Computed values

Q: What does LAK on r²SCAN geometries give for an O atom (bonded to 2 In and 1 Zn at 1.94 to 2.14 Å) in amorphous In-Ga-Zn oxide (In:Ga:Zn = 2:1:1) (defect-free, quenched sample 4) (remark: such values missed their lab check; a learned potential made the glass)?
A: The ¹⁷O quadrupolar coupling constant C_Q is 4.94 MHz.

Task: estimate the r²SCAN with semicore states result for an O atom (bonded to 2 In, 1 Ga and 1 Zn at 1.84 to 2.35 Å) in a-InGaZnO (In:Ga:Zn = 1:1:2) (defect-free, melt-quenched sample 3) (remark: such values missed their lab check; a learned potential made the glass).
Answer: ¹⁷O quadrupolar coupling constant C_Q -2.77 MHz

Q: What does DFT-r2SCAN give for an O atom (bonded to 1 In and 3 Zn; 3.65 Å from the defect) at interstitial H (charge +1; as a hydroxyl; nearest metals Zn at 2.4 Å, Zn at 2.5 Å, Zn at 2.5 Å, Zn at 2.6 Å and Zn at 2.7 Å) in amorphous In-Zn oxide (In:Zn = 1:5) (remark: such values missed their lab check; a learned potential made the glass; includes a lasting rearrangement of the glass)?
A: The ¹⁷O quadrupolar coupling constant C_Q is -2.58 MHz and the electric-field-gradient (EFG) asymmetry η is 0.07.

Task: estimate the LAK on r²SCAN geometries result for an O atom (bonded to 3 Ga; 2.62 Å from the defect) at interstitial H (charge -1; as H on metal; nearest metals Ga at 1.6 Å, Ga at 2.5 Å, Zn at 2.8 Å, Zn at 2.9 Å and Zn at 3.4 Å) in a-InGaZnO (In:Ga:Zn = 1:3:2) (remark: such values missed their lab check; a learned potential made the glass; usually not the lowest form at this charge; includes a lasting rearrangement of the glass).
Answer: ¹⁷O quadrupolar coupling constant C_Q 6.10 MHz

Q: What does LAK on r²SCAN geometries give for an O atom (bonded to 2 In and 1 Ga; 3.40 Å from the defect) at an O vacancy holding one H (charge +1; as H on metal; the missing O was bonded to 2 In and 2 Zn; nearest metals In at 1.9 Å, In at 2.4 Å, Zn at 2.8 Å, Zn at 2.8 Å and Zn at 3.0 Å) in amorphous InGaZnO4 (cooled at 270 K/ps) (remark: such values missed their lab check; a learned potential made the glass)?
A: The ¹⁷O quadrupolar coupling constant C_Q is 4.46 MHz.

Task: estimate the r²SCAN with semicore states result for an O atom (bonded to 2 In, 1 Ga and 1 Zn at 1.83 to 2.27 Å) in amorphous In-Ga-Zn oxide (In:Ga:Zn = 4:1:1) (defect-free, quenched sample 1) (remark: such values missed their lab check; a learned potential made the glass; the sign means little, as η is near 1).
Answer: ¹⁷O quadrupolar coupling constant C_Q -2.88 MHz

Task: estimate the LAK on r²SCAN geometries result for an O atom (bonded to 1 Ga and 3 Zn; 2.94 Å from the defect) at an O vacancy holding two H (charge +2; as one H on metal and a hydroxyl; the missing O was bonded to 2 Ga and 1 Zn; nearest metals Ga at 1.8 Å, Zn at 1.9 Å, Ga at 2.0 Å, Ga at 3.2 Å and Ga at 3.4 Å) in a-InGaZnO (In:Ga:Zn = 1:1:4) (remark: such values missed their lab check; a learned potential made the glass).
Answer: ¹⁷O quadrupolar coupling constant C_Q -2.97 MHz

Task: estimate the DFT-r2SCAN result for an O atom (bonded to 1 In, 1 Ga and 2 Zn; 3.42 Å from the defect) at an O vacancy (charge +2; the missing O was bonded to 1 In, 1 Ga and 2 Zn; nearest metals Zn at 2.3 Å, In at 2.7 Å, Zn at 2.7 Å, Ga at 2.9 Å and Ga at 3.3 Å) in a-InGaZnO (In:Ga:Zn = 3:1:2) (remark: such values missed their lab check; a learned potential made the glass).
Answer: ¹⁷O quadrupolar coupling constant C_Q -2.61 MHz and electric-field-gradient (EFG) asymmetry η 0.40